DFT results

[PBE] SnAl2SrO6 (I-42m, #121): hole effective mass (harmonic mean over directions) = 1.207 mₑ
[PBEsol] Ti2ZrHfO8 (P422, #89), -1.5% uniaxial strain along [110] (remark: doubtful): hole effective mass (harmonic mean over directions) = 1.787 mₑ